DFT results

CH3CH2OH* → CH2CH2OH* + H* on Mo(110) already carrying 4.5 × 10¹⁴ N(CH3)2/cm² (surface cell area 1.12 nm²) was studied in RPBE//rev-vdW-DF2 (remark: the layer rearranges into a higher form than its reference, and a lower one may exist; it binds differently on the clean surface), where its change in transition-state energy from the clean surface, with both energies relative to the gas equals 0.95 eV.
H2O2(ads) → 2 OH(ads) on Ir(111) with 7.8 preadsorbed Cl atoms per nm² (surface cell area 1.03 nm²) was studied in optB88-vdW//rev-vdW-DF2 (remark: the same calculation in rev-vdW-DF2 missed its lab check on clean surfaces' barriers; the saddle has no imaginary mode on a rigid slab; the layer rearranges into a higher form than its reference, and a lower one may exist; the search may have missed a lower arrangement of the layer; the saddle is mainly another motion than the bond's breaking), where its change in transition-state energy from the clean surface, with both energies relative to the gas equals 0.09 eV.
Within RPBE//rev-vdW-DF2, the reaction MoH2Cp2* → MoH2(cyclo[CCHCHCHCH])(Cp)* + H* on Si-terminated tetragonal MoSi2(112) precovered with 3.6 N(CH3)2 per nm² (1.65 nm² cell) (remark: it binds differently on the clean surface) is found to have a change in transition-state energy from the clean surface, with both energies relative to the gas of 2.51 eV.
Within optB88-vdW//rev-vdW-DF2, Al(CH3)3* dissociation to Al(CH3)2* and CH3* on the Al-terminated Al3Ta(110) surface at a precoverage of 8.6 Cl nm⁻² (surface cell area 1.4 nm²) (remark: the same calculation in rev-vdW-DF2 missed its lab check on clean surfaces' barriers; the layer has a lower arrangement that the search missed; the surface itself rearranges; counts from the reactant's rearranged layer; the top may be too high, as its layer is in a higher form than the reactant's; may include a further rebuilding of the surface; the clean surface was searched harder than the layer; only an estimate, as no saddle converged; it binds differently on the clean surface; the clean surface's value is doubtful) is found to have a change in transition-state energy from the clean surface, with both energies relative to the gas of 0.97 eV.
the reaction Si3H8* → SiH3SiH2SiH2* + H* on Ru/Si-terminated CsCl-type RuSi(110) precovered with 14.4 Si per nm² (0.97 nm² cell) was studied in r2SCAN+rVV10//rev-vdW-DF2 (remark: the same calculation in rev-vdW-DF2 missed its lab check on clean surfaces' barriers; the clean surface was searched harder than the layer; it binds differently on the clean surface), where its change in transition-state energy from the clean surface, with both energies relative to the gas equals 3.72 eV.
the reaction Ru(CH2CHCHCH2)(PhEt)* → Ru(CH2CHCHCH)(PhEt)* + H* on Ru(10-15) precovered with 5.9 CO per nm² (1.69 nm² cell, PhEt: ethylbenzene) was studied in rev-vdW-DF2 (remark: this method missed its lab check on clean surfaces' barriers), where its change in transition-state energy from the clean surface, with both energies relative to the gas equals 0.45 eV.
SiH3N(CH3)2* dissociation to SiH2N(CH3)2* + H* over F-precovered (13.2 nm⁻²), Si-terminated C54-TiSi2(111) (surface cell area 1.36 nm²) was studied in r2SCAN+rVV10//rev-vdW-DF2 (remark: the same calculation in rev-vdW-DF2 missed its lab check on clean surfaces' barriers; the layer has a lower arrangement that the search missed; the barrier may be too high, as the path starts above the reactants' lowest state; the surface itself rearranges; counts from the reactant's rearranged layer; the top may be too high, as its layer is in a higher form than the reactant's; the search may have missed a lower arrangement of the layer; may include a further rebuilding of the surface; the layer is metastable; the clean surface's value is doubtful), where its change in transition-state energy from the clean surface, with both energies relative to the gas equals 0.63 eV.
the reaction Ni(dmap)2* → Ni(CH3N(CH3)CH2C(CH3)O)(dmap)* + H* on Ni/Si-terminated NiSi(111) precovered with 1.3 dmap per nm² (1.54 nm² cell, dmap: 1-dimethylamino-2-propoxide) was studied in optB88-vdW//rev-vdW-DF2 (remark: the same calculation in rev-vdW-DF2 missed its lab check on clean surfaces' barriers; the barrier may be far too high, as the path may not begin at the reactant's lowest pose; the clean surface was searched harder than the layer), where its change in transition-state energy from the clean surface, with both energies relative to the gas equals 0.53 eV.